Compound, Space group, Theory, Remark, Mixing enthalpy with respect to P21/m LiBiS and P21/m LiBiSe [meV/atom]
monoclinic Li₂Bi₂SeS, "Pm, no. 6", DFT-HSE06, doubtful: it includes the strain energy of another functional's geometry, 2.356